Calculated properties

La3Au4In7 (C2/m, No. 12) | r2SCAN | volume: 24.4 Å³/atom
Zr3C2 (R-3m, No. 166) | r2SCAN | bulk modulus: 143 GPa